When the (111) surface of BaPdO3 (Pm-3m) is calculated with r2SCAN, the γ_surf is 1.14 J m-2.
We ran r2SCAN+rVV10 on the (1 0 2) chalcopyrite ZnSiAs2 surface and found that its γ_surf is 0.95 J m-2.
We ran r2SCAN on the (2 1 1) V-phase AlSc2Si2 surface and found that its γ_surf is 1.38 J m-2.
When the (3 0 1) Bi2SeS2 surface (No. 62) is calculated with r2SCAN+D4, the γ_surf is 0.30 J m-2.
When the (1 0 -1) facet of yttrium zirconium nitride Y2ZrN3 (No. 12) is calculated with r2SCAN, the γ_surf is 1.28 J m-2.
We ran r2SCAN on the (103) surface of CuBe2GaS4 (I-4) and found that its γ_surf is 0.76 J m-2.
When the (2 1 0) intermetallic MnCo surface (No. 221) is calculated with r2SCAN, the γ_surf is 2.39 J m-2.
We ran r2SCAN on the (010) surface of UMn6Ge6 (Immm) and found that its γ_surf is 1.48 J m-2.